r²SCAN with hybrid band edges run on amorphous B0.8Al0.2O1.5 on GaN (remark: a learned potential made the glass; this method failed a lab check: barrier for electrons) finished: conduction band discontinuity (barrier for electrons) = 4.449 eV
r²SCAN+rVV10 with HSE06 band edges run on monoclinic Ta2O5 (100) contacted by cubic Nb3Sn (110) (remark: this method failed a lab check: a barrier's change between two metals on one substrate) finished: φ_Bn = 0.31 eV, φ_Bp = 4.38 eV
r²SCAN with HSE06 band edges run on Rh2Sn/GaAs (110) Schottky contact (remark: this method failed its lab check) finished: φ_Bn = 0.69 eV, φ_Bp = 0.54 eV
r²SCAN+rVV10 with HSE06 band edges run on tetragonal InGaSb2 (001) [zincblende (100)] contacted by cubic ScAs (100) (remark: this method failed a lab check: a barrier's change between two metals on one substrate) finished: φ_Bn = 0.24 eV, φ_Bp = -0.13 eV
r²SCAN with HSE06 band edges run on CrB/SiGe (001) Schottky contact (remark: this method failed its lab check) finished: φ_Bn = 0.68 eV, φ_Bp = 0.36 eV
r²SCAN+rVV10 with HSE06 band edges run on polar orthorhombic hafnia-structured HfO2 (110) covered by In (101) finished: φ_Bn = 2.33 eV
r²SCAN with HSE06 band edges run on Lu3Si5/InAlAs2 (001) Schottky contact (remark: this method failed a lab check: a barrier's change between two contacts on one III–V crystal; this method failed a lab check: a barrier's change between two nitrides or other such compounds on Si or Ge) finished: φ_Bn = 0.87 eV, φ_Bp = 0.49 eV
r²SCAN with hybrid band edges run on amorphous Mg1O0.61N0.26 on InGaAs2 (remark: a learned potential made the glass; this method failed its lab check) finished: conduction band discontinuity (barrier for electrons) = 1.502 eV, valence band discontinuity (barrier for holes) = 1.232 eV
r²SCAN with HSE06 band edges run on ScNiGa2/ZnSe (001) Schottky contact (remark: this method failed its lab check) finished: φ_Bn = 0.64 eV, φ_Bp = 1.65 eV
r²SCAN with HSE06 band edges run on YSi/InGaAs2 (110) Schottky contact (remark: this method failed a lab check: a barrier's change between two contacts on one III–V crystal; this method failed a lab check: a barrier's change between two nitrides or other such compounds on Si or Ge) finished: φ_Bn = -0.20 eV, φ_Bp = 0.72 eV
r²SCAN+rVV10 with HSE06 band edges run on brownmillerite-type Ca2Al2O5 (010) contacted by bcc Mo (110) (remark: this method failed a lab check: a barrier's change between two metals on one substrate) finished: φ_Bn = 1.67 eV, φ_Bp = 3.62 eV
r²SCAN+rVV10 with HSE06 band edges run on P4/mbm Mo3B2(110) on Fm-3m Rb2S(110) (remark: this method failed a lab check: a barrier's change between two metals on one substrate) finished: φ_Bn = 0.23 eV, φ_Bp = 2.73 eV